amorphous Al$_2$O$_3$/bixbyite In$_2$O$_3$(001) heterostructure containing a near-interface Ga_In center with extra H, 3.7 Å deep in bixbyite-phase In$_2$O$_3$, relative to interface 1
functional: r2SCAN
remark: one site in one model; not checked against measurements
reaction energy ΔE for passivation with a reservoir of H$_2$ molecules and the Fermi level in the middle of the bixbyite In$_2$O$_3$ band gap (exothermic if ΔE < 0): -1.21 eV

Al_In-H complex near the a-HfO$_2$/a-In$_3$GaZn$_2$O$_8$ interface, 3.3 Å into the a-In$_3$GaZn$_2$O$_8$ from interface 1
functional: HSE06
remark: one site in one model; not checked against measurements
energy of reaction for passivation, atoms referenced to H$_2$ molecules, Fermi energy at midgap of a-In$_3$GaZn$_2$O$_8$ (negative = exothermic): -1.48 eV

Si dangling bond (backed by two O and one Si) with added H near the interface of SiO2 on Si0.75Ge0.25(110) strained to Si, 1.4 Å into the a-SiO$_2$ from interface 1
functional: HSE06
remark: one site in one model; a lower structure may be missing; this method missed its lab check
reaction energy ΔE of passivation by atom exchange with H$_2$ molecules, for a Fermi level in the middle of the Si$_{0.75}$Ge$_{0.25}$ band gap (ΔE < 0 if exothermic): -1.53 eV

Si dangling bond (backed by two Si and one Ge) with added H near the interface of HfO2/SiO2 on Si0.75Ge0.25(001) strained to Si, Si$_{0.75}$Ge$_{0.25}$ side, 0.5 Å from interface 1, i.e. the upper (001) face of Si$_{0.75}$Ge$_{0.25}$ meeting SiO$_2$
functional: HSE06
remark: one site in one model; a lower structure may be missing; this method missed its lab check
reaction energy ΔE of passivation by atom exchange with H$_2$ molecules, for a Fermi level in the middle of the Si$_{0.75}$Ge$_{0.25}$ band gap (ΔE < 0 if exothermic): -1.20 eV

O vacancy with 2 added H atoms near the amorphous Al$_2$O$_3$/amorphous InGaZn$_4$O$_7$ interface, 0.1 Å into the a-Al$_2$O$_3$ from interface 1
functional: HISS
remark: one site in one model; a nearby site is lower; a lower state of another sort isn't counted; a lower structure may be missing; the passivant doesn't stay bonded at the defect; not checked against measurements
energy of reaction for passivation, atoms referenced to H$_2$ molecules, Fermi energy at midgap of a-InGaZn$_4$O$_7$ (negative = exothermic): -2.15 eV

an N vacancy with added H near the interface of pseudomorphic Al0.25Ga0.75N on GaN(0001), 1.6 Å into the GaN from interface 1, the Ga face, (0001), of GaN against Al0.25Ga0.75N
functional: HISS
remark: one site in one model; the passivant doesn't stay bonded at the defect; not checked against measurements
reaction energy ΔE of passivation by atom exchange with H$_2$ molecules, for a Fermi level in the middle of the GaN band gap (ΔE < 0 if exothermic): -0.02 eV

Sn_In-H complex near the a-HfO$_2$/a-In$_2$O$_3$ interface, 3.0 Å into the a-In$_2$O$_3$ from interface 1
functional: HISS
remark: one site in one model; includes a wider rearrangement of the stack; not checked against measurements
energy of reaction for passivation, atoms referenced to H$_2$ molecules, Fermi energy at midgap of a-In$_2$O$_3$ (negative = exothermic): -2.38 eV

near-interfacial V_O defect with one H atom added, a-HfO$_2$ on a-InGa$_3$Zn$_2$O$_8$, 1.4 Å into the a-InGa$_3$Zn$_2$O$_8$ from interface 1
functional: r2SCAN
remark: one site in one model; includes a wider rearrangement of the stack; a lower structure may be missing; the passivant doesn't stay bonded at the defect; its depth differs with its charge; not checked against measurements
energy of reaction for passivation, atoms referenced to H$_2$ molecules, Fermi energy at midgap of a-InGa$_3$Zn$_2$O$_8$ (negative = exothermic): -1.36 eV

regular silicon-silicon bond with extra hydrogen close to the interface between SiO$_2$ and Si(001) (model 3), in the silicon, 1.6 Å away from interface 1
functional: HISS
remark: one site in one model; the passivant doesn't stay bonded at the defect; the defect moves or rebonds away from this site; not checked against measurements
passivation reaction energy referenced to molecular H$_2$ (E$_F$ at Si mid-gap, negative = exothermic): 0.39 eV

Mg_Ga-H complex near the a-Al$_2$O$_3$/a-InGa$_3$Zn$_2$O$_8$ interface, 2.3 Å into the a-InGa$_3$Zn$_2$O$_8$ from interface 1
functional: r2SCAN
remark: one site in one model; not checked against measurements
energy of reaction for passivation, atoms referenced to H$_2$ molecules, Fermi energy at midgap of a-InGa$_3$Zn$_2$O$_8$ (negative = exothermic): -1.95 eV

near-interfacial V_In defect with one H atom added, a-Al$_2$O$_3$ on a-In$_3$GaZn$_2$O$_8$, 2.3 Å into the a-In$_3$GaZn$_2$O$_8$ from interface 1
functional: HISS
remark: one site in one model; the defect moves or rebonds away from this site; the passivant doesn't stay bonded at the defect; not checked against measurements
energy of reaction for passivation, atoms referenced to H$_2$ molecules, Fermi energy at midgap of a-In$_3$GaZn$_2$O$_8$ (negative = exothermic): -2.62 eV

Si on Ga's site with added H near the interface of amorphous HfO2 on amorphous InGaZnO4, 2.8 Å into the amorphous InGaZnO4 from interface 1
functional: HSE06
remark: one site in one model; includes a wider rearrangement of the stack; not checked against measurements
energy of reaction for passivation, atoms referenced to H$_2$ molecules, Fermi energy at midgap of a-InGaZnO$_4$ (negative = exothermic): -2.01 eV